First-principles data

GaSe, doped with 10^18 cm⁻³ Cd and 10^16 cm⁻³ O, grown at 575 °C with anion share 1 by VASP (PBEsol with hybrid band edges) -> log₁₀(p/cm⁻³) 16.31, acceptor level E_A 0.177 eV, base-10 logarithm of the compensating charge per cubic centimeter 17.52, dopant supersaturation 0.461 eV
GaAs with Zn impurities at 10^17.4 cm⁻³, grown at 520 °C under conditions corresponding to 0.5 on a scale from anion-poor (0) to anion-rich (1) by VASP (PBEsol) -> log₁₀(p/cm⁻³) 17.37, log10 of the solubility limit in cm⁻³ 20.31, dopant supersaturation -0.828 eV
GaP, doped with 10^17.7 cm⁻³ Zn, grown at 700 °C with anion share 0.2 and 10^−2 bar of hydrogen, annealed at 500 °C by VASP (PBEsol with hybrid band edges) -> log₁₀(p/cm⁻³) 17.62, base-10 logarithm of the compensating charge per cubic centimeter 14.47, dopant supersaturation -0.246 eV
10^19.85 cm⁻³ Ga-doped Ge–15 at.% Si grown at a temperature of 900 °C by HSE (25% exact exchange in Si, 33% in Ge) defect energies with mass action -> log₁₀(p/cm⁻³) 19.85, dopant supersaturation -0.488 eV
SnSe with Na impurities at 10^20.03 cm⁻³, grown at 575 °C under conditions corresponding to 1 on a scale from anion-poor (0) to anion-rich (1) by our DFT code (r²SCAN) -> log₁₀(p/cm⁻³) 20.26, base-10 logarithm of the compensating charge per cubic centimeter 15.33, log10 of the solubility limit in cm⁻³ 20.50, dopant supersaturation -0.158 eV
SnS with Na impurities at 10^20.3 cm⁻³, grown at 700 °C under conditions corresponding to 1 on a scale from anion-poor (0) to anion-rich (1) by our DFT code (r²SCAN) -> log₁₀(p/cm⁻³) 20.50, acceptor level E_A 0.00141 eV, dopant supersaturation -0.186 eV
4H-SiC, doped with 10^18.8 cm⁻³ Al, grown at 1700 °C with anion share 0.9 and 10^−1 bar of hydrogen by HSE06 defect energies in mass action (remark: hydrogen from H2 or its compound with the anion, whichever gives it the lower chemical potential) -> log₁₀(p/cm⁻³) 17.65, base-10 logarithm of the compensating charge per cubic centimeter 14.05, log10 of the solubility limit in cm⁻³ 19.63, dopant supersaturation -0.604 eV
GaAs, doped with 10^18.45 cm⁻³ Be, grown at 600 °C with anion share 0.65 by VASP (PBEsol with hybrid band edges) -> log₁₀(p/cm⁻³) 18.45, base-10 logarithm of the compensating charge per cubic centimeter 14.5, dopant supersaturation -0.483 eV
MoSe2 with Nb impurities at 10^20.6 cm⁻³, grown at 1100 °C under conditions corresponding to 0.7 on a scale from anion-poor (0) to anion-rich (1) by VASP (PBEsol) -> log₁₀(p/cm⁻³) 20.60, acceptor level E_A 0.0840 eV, log10 of the solubility limit in cm⁻³ 21.17, dopant supersaturation -0.406 eV
zinc-doped GaSb with a dopant concentration of 10^17.8 cm⁻³, annealed at 400 °C after growth at 400 °C, an anion share of 0.8 and a hydrogen partial pressure of 10^−1 bar by VASP (PBEsol with hybrid band edges) -> log₁₀(p/cm⁻³) 17.80, base-10 logarithm of the compensating charge per cubic centimeter 12.42, log10 of the solubility limit in cm⁻³ 20.12, dopant supersaturation -0.717 eV
MoS2 with Nb impurities at 10^17 cm⁻³, grown at 700 °C under conditions corresponding to 0.6 on a scale from anion-poor (0) to anion-rich (1) by VASP (PBEsol) -> log₁₀(p/cm⁻³) 16.86, dopant supersaturation -1.18 eV
Si, doped with 10^17.1 cm⁻³ Ga, grown at 1200 °C by VASP (PBEsol with hybrid band edges) -> log₁₀(p/cm⁻³) 17.07, acceptor level E_A 0.0431 eV, dopant supersaturation -1.11 eV